Simulation summary

cubic RhSn2 (Fm-3m); r2SCAN; calculated energy band gap 0.00 eV; vs experiment: RhSn2 (C16, I4/mcm): band gap 0 eV (a metal, no gap)
monoclinic SrMoF6 (C2/m), under biaxial strain of +1.5% in the (100) plane, other dimensions fixed; HSE06 (remark: doubtful); calculated energy band gap 2.19 eV
CsTiO6Cl (P312); HSE06; calculated energy band gap 2.84 eV
monoclinic Hf3ZrO8 (P2/m); B3LYP; calculated energy band gap 5.76 eV
monoclinic SrV2O6 (C2/m), fixed BaV2O6 cell; DD-r²SCANH+SOC; calculated energy band gap 5.98 eV
monoclinic Ge2PtS6 (C2/m); HSE06; calculated energy band gap 1.49 eV
LaCu (P63/mmc), on the lattice of LaIr; HSE06; calculated energy band gap 0.00 eV
cubic MoSnO4 (P213), (001) in-plane biaxial strain of +1.5%; HSE06; calculated energy band gap 3.99 eV